Q: What does RPBE//rev-vdW-DF2 give for the reaction SiH3Cl* → SiH3* + Cl* on Si-terminated IrSi(011) (axes b < a < c) precovered with 5.1 F per nm² (1.57 nm² cell) (remark: not checked against measurements; it may split as it lands)?
A: The reaction energy for separately adsorbed reactants and products is -0.38 eV.

Task: estimate the LAK on r2SCAN geometries result for an In atom (bonded to 6 O; 3.94 Å from the defect) at interstitial H (charge +1; as a hydroxyl; nearest metals Zn at 2.4 Å, In at 2.5 Å, Zn at 2.5 Å, Ga at 2.6 Å and Zn at 2.7 Å) in non-crystalline In–Ga–Zn oxide with [In]:[Ga]:[Zn] = 3:2:1 (remark: such values missed their lab check, which had only other elements; a learned potential made the glass).
Answer: ¹¹⁵In C_Q 246 MHz

Q: What does RPBE//rev-vdW-DF2 give for the reaction IrCl(CO)3* + Al* → Ir(CO)3* + AlCl* on Ir(111) precovered with 11.6 Al per nm² (in-plane cell area 1.03 nm²) (remark: the surface itself rearranges; an adsorbed state may be short-lived; it may split as it lands; the layer rearranges into a higher form than its reference, and a lower one may exist; the barrier may be too high, as the path starts above the reactants' lowest state; the search may have missed a lower arrangement of the layer; the path may rise further; only an estimate, as no saddle converged)?
A: The activation energy relative to the separately adsorbed reactants is 1.05 eV.

Q: What does r2SCAN+rVV10 give for a surface O atom (bonded to H and 2 Pt; 0.5 Å above the adsorbate-free surface's top heavy atom) beside the adsorbed product of the step RuCp2 → C10H9Ru* + H* (RuCp2 dissociates at a C-H bond of a ring) on Pt(111), with a quarter layer of O in fcc hollows (2×2) (coverage 0.94 per nm²) (remark: the program warned about the relaxation's electronic state; the product may have lower forms)?
A: The d_O-H is 0.97 Å, the shortest O-Pt bond distance is 2.14 Å and the length of the longest oxygen–platinum bond is 2.23 Å.

Q: What does r2SCAN ΔSCF on r2SCAN+rVV10 geometries give for a surface Si atom (bonded to 3 Co and 3 Si, and to Cl and Mo of the adsorbate; 0.2 Å below the adsorbate-free surface's top heavy atom) beside intact adsorbed MoCl5 on bare CoSi2(111), ending in a Si-Co-Si trilayer (coverage 0.91 per nm²) (remark: its lab check passed, but had no case like this; at best metastable, as a reacted form is lower)?
A: The binding energy of the Si 2p3/2 photoemission line (zero at the Fermi level, calibrated using one measured line) is 99.35 eV, the ΔE_B(Si 2p3/2) relative to the substrate line is -0.04 eV, the Si 2p3/2 initial-state shift vs. the substrate line is 0.07 eV and the relaxation contribution to the Si 2p3/2 chemical shift with respect to the substrate peak is -0.11 eV.

Task: estimate the optB88-vdW//rev-vdW-DF2 result for the reaction MoCp(CO)2(NO)* → Mo(cyclo[CCHCHCHCH])(CO)2(NO)* + H* on Mo(321) precovered with 10.8 NH per nm² (1.67 nm² cell) (remark: the same calculation in rev-vdW-DF2 missed its lab check on clean surfaces' barriers; the surface itself rearranges; an adsorbed state may be short-lived; it may split as it lands; the barrier may be far too high, as the path may not begin at the reactant's lowest pose).
Answer: energy barrier for the surface reaction from the adsorbed initial state 1.45 eV

Q: What does RPBE//rev-vdW-DF2 give for OOH(ads) on PF3-precovered Ru(0001) with a PF3 areal density of 2.9 × 10^14 cm⁻² (in-plane cell area 1.02 nm²) (remark: the same calculation in rev-vdW-DF2 missed its lab check on clean surfaces; an adsorbed state may be short-lived)?
A: The formation energy ΔE_f with respect to gaseous H2O and H2 is 3.32 eV.

Task: estimate the GGA-PBEsol result for tetragonal (P42/nmc) ZrO2 with Sr on 6.25% of the cation sites and compensating vacancies on 3.12% of the O sites (clamped to the polar phase's (111) plane at 0% biaxial strain, in its own lowest orientation, one quasi-random Zr30Sr2O62 cell) (remark: the same calculation in r2SCAN+rVV10 missed its lab check).
Answer: relative energy (polar Pca2_1 film = 0) -10.5 meV per formula unit

Q: What does HSE06 hybrid DFT give for a Ge dangling bond (backed by three Ge) near the interface of GeO2 on Ge(001) (1.5 Å into the Ge from interface 2, total charge 0, reaction: Ge-H + H2O → Ge-OH + H2) (remark: one path at one site in one model; not checked against measurements)?
A: The E(initial) w.r.t. isolated passivated site (q = 0) + gas-phase H2O is 0.04 eV and the transition-state energy relative to the isolated neutral passivated site and gas-phase H2O is 1.98 eV.

Task: estimate the PBE0-D3(BJ)/SMD//B3LYP-D4 result for the oxidation of the Si–C bond in low-k OSG (modeled as a Si(OH)2F-CH3 cluster) by H2O2 in water (stepwise oxidation mechanism, 3 additional explicit waters, etchant concentration 1 mol/L) (remark: this method missed its lab check).
Answer: free energy of activation ΔG_act (25 °C, max. rise from reactants or any prior minimum) 142.1 kJ mol⁻¹ and base-10 logarithm of the per-bond Eyring rate in s⁻¹ at 25 °C and an etchant concentration of 1 mol L⁻¹ -12.1

Q: What does HSE06-D3(BJ)//r2SCAN+rVV10 give for the etch step (*O)3SiF + HF(g) + H2O(g) → (*O)2SiF2 + *OH + H2O(g) (HF breaking the Si-O back bond, with H2O as the proton's relay; biaxially strained by -2%) on α-cristobalite SiO2(101) slab terminated by 4.9 single Si–OH groups per nm² of surface (simulation cell of 1.57 nm²) (remark: r2SCAN+rVV10 missed its lab check on barriers; a better way to the gas may need less)?
A: The ΔE_overall (maximum of later-state minus earlier-state energy, incl. desorption) is 1.60 eV.

Task: estimate the binary-encounter-Bethe (BEB) theory on G0W0 levels//ωB97X-D3(BJ) result for gaseous Fe(C4H6) (name: (butadiene)iron) (remark: not checked against measurements).
Answer: total ionization cross section at an incident electron energy of 8 eV 0.232 Å², total ionization cross section at an incident electron energy of 10 eV 0.933 Å², total ionization cross section at an incident electron energy of 12 eV 1.76 Å², total ionization cross section at an incident electron energy of 15 eV 3.48 Å², total ionization cross section at an incident electron energy of 20 eV 6.46 Å² and total ionization cross section at an incident electron energy of 30 eV 10.7 Å²